Simulation summary

A Ga atom (neighbours O at 1.79, 1.83, 1.85 and 1.99 Å; nearest metal Ga at 2.72 Å; 3.15 Å from the defect) at an O vacancy (charge +2; the missing O was bonded to 2 In and 1 Ga; nearest metals In at 2.6 Å, In at 2.6 Å, Zn at 2.8 Å, In at 2.9 Å and Ga at 3.1 Å) in a-InGaZnO$_{4}$ (cooling rate 270 K/ps) was studied in LAK ΔSCF on r²SCAN geometries (remark: not checked against measurements; a learned potential made the glass; without the cell's charged background, about 0.2 eV higher per unit of positive charge), where its Ga 2p core-level shift (CLS) from the mean Ga binding energy in the pristine film equals 0.85 eV.